Computed values

* BCl<sub>3</sub>/IrO<sub>2</sub>(110) adsorption system with a bare substrate, coverage 0.83 per nm², reacted: split into BCl2 (on Ir and O) and Cl (on Ir), 1 B-Cl bond opened: r2SCAN+rVV10 (remark: this method missed its lab check; the thin slab distorts; other products may be lower) reaction energy for chemisorption from the gas, with reaction at the surface (negative = exothermic) -3.98 eV
* NH2 adsorbed on 4H-SiC(000-1), with one H on each top C atom, coverage 1.02 per nm², reacted: NH3 (with H from the surface, unbound): RPBE-D3//r2SCAN+rVV10 (remark: not checked against measurements; other products may be lower) reaction energy for chemisorption from the gas, with reaction at the surface (negative = exothermic) -0.71 eV
* SiMe3(NHSiMe3) adsorbed on fluorinated rutile TiO2(110), with 5.2 terminal F and 5.2 bridging F per nm², coverage 0.87 per nm², reacted: Si2C6H19NF (with F from the surface, unbound), 1 Si-C bond opened and 1 C-N bond formed: r2SCAN+rVV10 (remark: not checked against measurements; electrons probably enter the slab's conduction band, so it's sensitive to the cell and method; depends on the slab's thickness; the surface is metastable, as it has a lower form; other products may be lower) reaction energy for chemisorption from the gas, with reaction at the surface (negative = exothermic) -2.27 eV
* O<sub>2</sub> adsorbed on the bare (100) facet of Ni, coverage 1.04 per nm², reacted: split into 2 × O (on Ni), 1 O-O bond opened: vdW-DF2 (remark: the same calculation in r2SCAN+rVV10 missed its lab check; other products may be lower) reaction energy for chemisorption from the gas, with reaction at the surface (negative = exothermic) -5.09 eV
* SiMe3Cl adsorbed on bare monoclinic ZrO2(001), coverage 0.93 per nm², reacted: split into SiC3H9 (on O) and Cl (on Zr), 1 Si-Cl bond opened: RPBE-D3//r2SCAN+rVV10 (remark: not checked against measurements; the surface is metastable, as it has a lower form; other products may be lower) reaction energy for chemisorption from the gas, with reaction at the surface (negative = exothermic) -2.28 eV
* Ta(NtBu)(NEt2)3 adsorbed on bare Ti(0001), coverage 0.64 per nm², reacted: split into TaC16H36N4 (on Ti) and 3 × H (on Ti), 4 C-H bonds opened and 1 Ta-H bond formed: rev-vdW-DF2 (remark: the same calculation in r2SCAN+rVV10 missed its lab check; other products may be lower) reaction energy for chemisorption from the gas, with reaction at the surface (negative = exothermic) -6.49 eV
* Si(OEt)4 adsorbed on bare θ-TaN(0001), ending in Ta, coverage 1.12 per nm², reacted: split into SiC6H15O3 (on Ta) and C2H5O (on Ta), 1 Si-O bond opened: rev-vdW-DF2 (remark: the same calculation in r2SCAN+rVV10 missed its lab check; the surface is metastable, as it has a lower form; other products may be lower) reaction energy for chemisorption from the gas, with reaction at the surface (negative = exothermic) -4.53 eV
* C2H4 adsorbed on Ge(100)-(2×1), with one OH and one H on each dimer, and every OH on the same side of the row, coverage 0.78 per nm², reacted: 2 of its C on 1 Ge, inserted into a surface bond, and in the surface 1 Ge-Ge bond opened: RPBE-D3//r2SCAN+rVV10 (remark: not checked against measurements; other products may be lower) reaction energy for chemisorption from the gas, with reaction at the surface (negative = exothermic) -0.74 eV